crystal & case & functional & remark & result \\
\hline
In-Zn-O in the amorphous phase (In:Zn at. ratio 1:3) & Zn atom (bonded to 4 O; 2.51 Å from the defect) at interstitial H (charge +1; as a hydroxyl; nearest metals Zn at 2.4 Å, Zn at 2.5 Å, Zn at 2.5 Å, Zn at 2.5 Å and In at 2.6 Å) & r²SCAN & not checked against measurements; a learned potential made the glass; without the cell's charged background, about 0.2 eV higher per unit of positive charge; with the core hole its sign may differ & initial-state zinc 1s core-electron binding energy minus its mean value in the film without defects 0.20 eV; initial-state contribution to the Zn 1s binding energy shift, referenced to the same atom with no defect present 0.12 eV \\
bare W(110) & reaction HfCp(OMe)3 → C8H13HfO3* + H* (by C-H scission; HfCp(OMe)3 = (cyclopentadienyl)trimethoxohafnium) at a full inhibitor layer of acetylacetone (enol) (bound by Hacac → C5H7O2* + ½ H2; 2.7 per nm²), less one molecule per cell,, 1.48 nm² cell, gas at 10 Pa & transition-state theory on rev-vdW-DF2//r2SCAN+rVV10 & not checked against measurements; from a constrained structure, not a true saddle; other bonds change too; with estimated vibrations & log10 of the reverse rate constant in s⁻¹ at 250 °C -5.0 \\